Crystal & System & Functional & Remark & Log10 of the rate of crossing the barrier in s⁻¹ (from the gas at 1 Torr, per free site, 100 °C) & Log10 of the rate of crossing the barrier in s⁻¹ (from the gas at 1 Torr, per free site, 200 °C) & Log10 of the rate of crossing the barrier in s⁻¹ (from the gas at 1 Torr, per free site, 300 °C) & Log10 of the rate of crossing the barrier in s⁻¹ (from the gas at 1 Torr, per free site, 400 °C) & Log10 of the rate constant of crossing the barrier in s⁻¹ (from the adsorbed state, 100 °C) & Log10 of the rate constant of crossing the barrier in s⁻¹ (from the adsorbed state, 200 °C) \\
\hline
SiO2(101) (α-cristobalite, 4.9 single silanols/nm²) & reaction O-InEt2* + H2O → O-InEt(OH)* + C2H6 (co-reactant's ligand exchange; following O-H* + InEt3 → O-InEt2* + C2H6; the grafted In is bonded to one O and one OH of the surface), simulation cell of area 1.63 nm² & transition-state theory on RPBE//r2SCAN+rVV10 & r2SCAN+rVV10 missed its lab check on barriers & -6.2 & -4.4 & -3.3 & -2.5 & -1.4 & 1.4 \\
H-passivated Si(100)-(2×1), each dimer atom bonded to one H & reaction Si-H* + VOCl3 → Si-VOCl2* + HCl (ligand exchange on a hydrogen-ended surface), surface supercell of 1.18 nm² & transition-state theory on HSE06-D3(BJ)//r2SCAN+rVV10 & not checked against measurements & -8.5 & -6.4 & -5.0 & -4.0 & -3.4 & 0.0 \\